[DFT-PBEsol] ScSrZn₄ in Pmmm, on the lattice of CaScZn4: calculated band gap = 0.00 eV
[DFT-HSE06] Hf2Sn in I4/mcm: calculated band gap = 0.00 eV
[DFT-HSE06] CaCu₂Mg₂ in I4/mmm: calculated band gap = 0.00 eV
[DFT-PBEsol] C₃Si₂Ti in P3m1, at 15 GPa: calculated band gap = 1.17 eV
[DFT-HSE06] Pd₂YZn in Fm3̄m: calculated band gap = 0.00 eV
[DFT-PBEsol] CaO₄Zn₃ in Amm2: calculated band gap = 1.23 eV
[PBEsol+D3(BJ)] Ba₂O₆PbSn in C2/m, +1% uniaxial strain along [100]: calculated band gap = 0.46 eV
[r2SCANh+SOC] Mg2CdZnS4 in Amm2: calculated band gap = 3.38 eV
[OFR2] Pt₅W in P6̄2m, at 4.5 GPa: calculated band gap = 0.00 eV
[HISS] C₅Nb₂Si₂Ti in R3m, on the lattice of HfNb2Si2C5: calculated band gap = 0.00 eV
[DFT-HSE06] ordered Rb₀.₅K₀.₅AuSe₀.₅S₀.₅ in Amm2: calculated band gap = 2.80 eV
[HSE03] PTaTi in Pmmn, on the lattice of TiVP: calculated band gap = 0.00 eV